Calculated properties

Formula; Symmetry; Method; ΔH_mix relative to RbInS2 (R-3m) and RbInSe2 (R-3m) [meV per atom]
monoclinic Rb2In2Se3S; Pm, #6; r2SCAN meta-GGA; 6.786